amorphous phase of In-Ga-Zn-O with 1:2:1 cation stoichiometry, O atom (bonded to 2 Ga and 1 Zn; 3.26 Å from the defect) at an O vacancy (charge +2; the missing O was bonded to 1 In and 2 Ga; nearest metals Ga at 2.0 Å, In at 2.4 Å, Ga at 3.0 Å, Ga at 3.1 Å and Ga at 3.2 Å) by r²SCAN (remark: such values missed their lab check; a learned potential made the glass) => ¹⁷O quadrupolar coupling constant C_Q -4.74 MHz, asymmetry parameter of the nuclear quadrupole interaction 0.79
amorphous Ga-Zn oxide (Ga:Zn = 1:5), O atom (of a hydroxyl; neighbours Zn at 1.94 Å (which has 4 O), Zn at 2.01 Å (4 O), Zn at 2.10 Å (4 O); H at 0.994 Å; 0.99 Å from the defect) at interstitial H (charge +1; as a hydroxyl; nearest metals Zn at 2.5 Å, Ga at 2.5 Å, Zn at 2.5 Å, Zn at 2.6 Å and Zn at 2.7 Å) by HSE06 on r2SCAN geometries (remark: such values missed their lab check; a learned potential made the glass) => ¹⁷O quadrupolar coupling constant C_Q -4.44 MHz, asymmetry parameter of the nuclear quadrupole interaction 0.81
amorphous ternary oxide containing gallium and zinc in a mole ratio of 5 to 1, O atom (bonded to 1 Ga and 2 Zn at 1.81 to 1.96 Å), defect-free, quenched sample 6 by r2SCAN with semicore states (remark: such values missed their lab check; a learned potential made the glass) => ¹⁷O quadrupolar coupling constant C_Q 5.34 MHz
amorphous phase of In-Ga-Zn-O with 10:1:1 cation stoichiometry, O atom (bonded to 2 In and 1 Zn; 3.39 Å from the defect) at an O vacancy (charge 0; the missing O was bonded to 2 In, 1 Ga and 1 Zn; nearest metals In at 1.4 Å, Ga at 1.7 Å, In at 2.5 Å, Zn at 2.6 Å and In at 3.5 Å) by r²SCAN (remark: such values missed their lab check; a learned potential made the glass) => ¹⁷O quadrupolar coupling constant C_Q -5.54 MHz, asymmetry parameter of the nuclear quadrupole interaction 0.47
amorphous ternary oxide containing gallium and zinc in a mole ratio of 1 to 1, O atom (bonded to 2 Ga and 2 Zn at 1.92 to 2.14 Å) (the higher in coupling of 2 such), defect-free, quenched sample 4 by r2SCAN with semicore states (remark: such values missed their lab check; a learned potential made the glass) => ¹⁷O quadrupolar coupling constant C_Q 3.16 MHz
amorphous ternary oxide containing gallium and zinc in a mole ratio of 2 to 1, O atom (bonded to 2 Ga and 1 Zn; to 2 Ga without the defect; 3.55 Å from the defect) at an O vacancy holding one H (charge +1; as H on metal; the missing O was bonded to 2 Ga and 1 Zn; nearest metals Ga at 1.7 Å, Zn at 3.0 Å, Ga at 3.0 Å, Ga at 3.2 Å and Ga at 3.5 Å) by HSE06 on r2SCAN geometries (remark: such values missed their lab check; a learned potential made the glass; includes a lasting rearrangement of the glass) => ¹⁷O quadrupolar coupling constant C_Q 6.16 MHz
amorphous ternary oxide containing indium and zinc in a mole ratio of 2 to 1, O atom (bonded to 2 In and 3 Zn; 3.08 Å from the defect) at an O vacancy with one H 4.4 Å away (charge -1; as H on metal; the missing O was bonded to 2 In and 2 Zn; the metals nearest to the vacant site are In at 1.8 Å, In at 2.0 Å, Zn at 2.2 Å, Zn at 3.2 Å and In at 3.5 Å) by LAK on r2SCAN geometries (remark: such values missed their lab check; a learned potential made the glass; the structure isn't a minimum in HSE06; it may ionize in a larger cell; metals trap two of the electrons, and in HSE06 such forms are almost never as stable as charge +1; the sign means little, as η is near 1) => ¹⁷O quadrupolar coupling constant C_Q 1.75 MHz
amorphous phase of In-Ga-Zn-O with 1:1:2 cation stoichiometry, O atom (bonded to 3 In and 1 Zn at 1.95 to 2.29 Å), defect-free, quenched sample 7 by LAK on r2SCAN geometries (remark: such values missed their lab check; a learned potential made the glass) => ¹⁷O quadrupolar coupling constant C_Q 1.85 MHz
amorphous phase of In-Ga-Zn-O with 2:1:3 cation stoichiometry, O atom (bonded to 2 In, 1 Ga and 1 Zn; 3.33 Å from the defect) at interstitial H (charge +1; as a hydroxyl; nearest metals Zn at 2.4 Å, Zn at 2.4 Å, In at 2.5 Å, In at 2.6 Å and In at 2.7 Å) by LAK on r2SCAN geometries (remark: such values missed their lab check; a learned potential made the glass) => ¹⁷O quadrupolar coupling constant C_Q 3.00 MHz
Ga$_2$O$_3$ in the amorphous state, O atom (neighbours Ga at 1.81 Å (which has 4 O), Ga at 1.85 Å (5 O), Ga at 1.96 Å (3 O); 2.5 Å from the defect) at an O vacancy (charge 0; the missing O was bonded to 2 Ga; nearest metals Ga at 1.4 Å, Ga at 1.6 Å, Ga at 2.7 Å, Ga at 3.6 Å and Ga at 3.6 Å) by HSE06 on r2SCAN geometries (remark: such values missed their lab check; a learned potential made the glass) => ¹⁷O quadrupolar coupling constant C_Q 6.93 MHz, asymmetry parameter of the nuclear quadrupole interaction 0.38
amorphous phase of In-Ga-Zn-O with 3:1:1 cation stoichiometry, O atom (bonded to 2 In and 2 Zn; 3.26 Å from the defect) at an O vacancy holding one H (charge +1; as H on metal; the missing O was bonded to 2 In, 1 Ga and 1 Zn; nearest metals Ga at 1.8 Å, Zn at 2.3 Å, In at 2.6 Å, In at 2.9 Å and In at 3.1 Å) by r²SCAN (remark: such values missed their lab check; a learned potential made the glass) => ¹⁷O quadrupolar coupling constant C_Q 2.27 MHz, asymmetry parameter of the nuclear quadrupole interaction 0.21
amorphous ternary oxide containing indium and gallium in a mole ratio of 2 to 1, O atom (bonded to 3 In and 1 Ga; 2.47 Å from the defect) at interstitial H (charge -1; as H on metal; nearest metals In at 1.8 Å, In at 2.0 Å, In at 2.1 Å, Ga at 3.2 Å and In at 3.5 Å) by LAK on r2SCAN geometries (remark: such values missed their lab check; a learned potential made the glass; usually not the lowest form at this charge) => ¹⁷O quadrupolar coupling constant C_Q -1.49 MHz
amorphous ternary oxide containing indium and gallium in a mole ratio of 1 to 2, O atom (bonded to 3 Ga; 2.74 Å from the defect) at an O vacancy holding one H (charge -1; as H on metal; the missing O was bonded to 3 Ga; nearest metals Ga at 1.6 Å, Ga at 2.1 Å, Ga at 2.9 Å, In at 3.1 Å and In at 3.4 Å) by r²SCAN (remark: such values missed their lab check; a learned potential made the glass; metals trap two of the electrons, and in HSE06 such forms are almost never as stable as charge +1; includes a lasting rearrangement of the glass) => ¹⁷O quadrupolar coupling constant C_Q 6.73 MHz, asymmetry parameter of the nuclear quadrupole interaction 0.16
amorphous ternary oxide containing indium and zinc in a mole ratio of 1 to 2, O atom (bonded to 4 Zn; 2.64 Å from the defect) at an O vacancy with one H 2.5 Å away (charge -1; as H on metal; the missing O was bonded to 1 In and 3 Zn; the metals nearest to the vacant site are In at 1.6 Å, Zn at 1.8 Å, Zn at 1.8 Å, Zn at 2.1 Å and In at 3.4 Å) by HSE06 on r2SCAN geometries (remark: such values missed their lab check; a learned potential made the glass; it may ionize in a larger cell; metals trap two of the electrons, and in HSE06 such forms are almost never as stable as charge +1) => ¹⁷O quadrupolar coupling constant C_Q -1.95 MHz
amorphous phase of In-Ga-Zn-O with 1:3:2 cation stoichiometry, O atom (bonded to 1 In, 1 Ga and 1 Zn; 3.18 Å from the defect) at an O vacancy (charge 0; the missing O was bonded to 1 In, 2 Ga and 1 Zn; nearest metals In at 1.6 Å, Ga at 2.0 Å, Zn at 2.1 Å, Ga at 2.2 Å and Zn at 3.6 Å) by r²SCAN (remark: such values missed their lab check; a learned potential made the glass) => ¹⁷O quadrupolar coupling constant C_Q 4.60 MHz, asymmetry parameter of the nuclear quadrupole interaction 0.49
amorphous ternary oxide containing gallium and zinc in a mole ratio of 1 to 2, O atom (bonded to 1 Ga and 3 Zn at 1.82 to 2.19 Å), defect-free, quenched sample 4 by r2SCAN with semicore states (remark: such values missed their lab check; a learned potential made the glass) => ¹⁷O quadrupolar coupling constant C_Q -2.53 MHz
amorphous ternary oxide containing indium and gallium in a mole ratio of 1 to 5, O atom (bonded to 1 In and 2 Ga; 3.84 Å from the defect) at an O vacancy (charge 0; the missing O was bonded to 3 Ga; nearest metals Ga at 1.5 Å, Ga at 1.7 Å, Ga at 1.9 Å, Ga at 3.6 Å and Ga at 3.6 Å) by HSE06 on r2SCAN geometries (remark: such values missed their lab check; a learned potential made the glass) => ¹⁷O quadrupolar coupling constant C_Q 5.13 MHz
amorphous ternary oxide containing indium and zinc in a mole ratio of 5 to 1, O atom (bonded to 4 In; 3.07 Å from the defect) at an O vacancy (charge +2; the missing O was bonded to 4 In; nearest metals In at 2.2 Å, In at 2.2 Å, In at 2.4 Å, In at 2.4 Å and In at 3.0 Å) by r²SCAN (remark: such values missed their lab check; a learned potential made the glass) => ¹⁷O quadrupolar coupling constant C_Q 3.80 MHz, asymmetry parameter of the nuclear quadrupole interaction 0.87
amorphous phase of In-Ga-Zn-O with 2:3:1 cation stoichiometry, O atom (bonded to 2 Ga; to 2 In and 1 Ga without the defect; 1.82 Å from the defect) at an O vacancy (charge +2; the missing O was bonded to 2 Ga and 1 Zn; nearest metals Ga at 1.7 Å, Ga at 2.3 Å, Zn at 2.5 Å, Ga at 3.4 Å and Zn at 3.7 Å) by LAK on r2SCAN geometries (remark: such values missed their lab check; a learned potential made the glass; includes a lasting rearrangement of the glass; the sign means little, as η is near 1) => ¹⁷O quadrupolar coupling constant C_Q 5.75 MHz
amorphous phase of In-Ga-Zn-O with 1:4:1 cation stoichiometry, O atom (bonded to 3 Ga and 1 Zn; 3.56 Å from the defect) at an O vacancy holding two H (charge +2; as one H on metal and a hydroxyl; the missing O was bonded to 3 Ga and 1 Zn; nearest metals Ga at 1.8 Å, Ga at 2.0 Å, Ga at 2.4 Å, Zn at 2.7 Å and Ga at 3.5 Å) by HSE06 on r2SCAN geometries (remark: such values missed their lab check; a learned potential made the glass) => ¹⁷O quadrupolar coupling constant C_Q -2.70 MHz
InGaZnO$_4$ (amorphous, quench rate = 3 K/ps), O atom (bonded to 1 In, 1 Ga and 2 Zn; 3.68 Å from the defect) at an O vacancy holding one H (charge -1; as H on metal; the missing O was bonded to 1 In, 1 Ga and 2 Zn; nearest metals Zn at 1.3 Å, Ga at 1.9 Å, Zn at 1.9 Å, In at 2.6 Å and Ga at 3.2 Å) by r²SCAN (remark: such values missed their lab check; a learned potential made the glass; it may ionize in a larger cell; metals trap two of the electrons, and in HSE06 such forms are almost never as stable as charge +1) => ¹⁷O quadrupolar coupling constant C_Q -3.86 MHz, asymmetry parameter of the nuclear quadrupole interaction 0.43
amorphous ternary oxide containing indium and gallium in a mole ratio of 1 to 1, O atom (bonded to 1 In and 2 Ga; 3.61 Å from the defect) at interstitial H (charge -1; as a hydroxyl; nearest metals Ga at 2.3 Å, Ga at 2.5 Å, In at 2.5 Å, In at 3.2 Å and In at 3.2 Å) by r²SCAN (remark: such values missed their lab check; a learned potential made the glass; metals trap two of the electrons, and in HSE06 such forms are almost never as stable as charge +1; includes a lasting rearrangement of the glass) => ¹⁷O quadrupolar coupling constant C_Q 5.39 MHz, asymmetry parameter of the nuclear quadrupole interaction 0.29
amorphous phase of In-Ga-Zn-O with 3:2:1 cation stoichiometry, O atom (bonded to 1 In, 1 Ga and 1 Zn; 2.86 Å from the defect) at an O vacancy (charge 0; the missing O was bonded to 3 In; nearest metals In at 1.7 Å, In at 2.0 Å, In at 2.3 Å, Ga at 3.0 Å and Ga at 3.5 Å) by LAK on r2SCAN geometries (remark: such values missed their lab check; a learned potential made the glass) => ¹⁷O quadrupolar coupling constant C_Q 2.94 MHz
amorphous ternary oxide containing indium and gallium in a mole ratio of 3 to 1, O atom (bonded to 2 In; to 3 In without the defect; 1.59 Å from the defect) at interstitial H (charge -1; as a hydroxyl; nearest metals In at 2.6 Å, In at 2.6 Å, In at 2.9 Å, In at 3.2 Å and In at 3.5 Å) by HSE06 on r2SCAN geometries (remark: such values missed their lab check; a learned potential made the glass; metals trap two of the electrons, and in HSE06 such forms are almost never as stable as charge +1; the sign means little, as η is near 1) => ¹⁷O quadrupolar coupling constant C_Q 3.65 MHz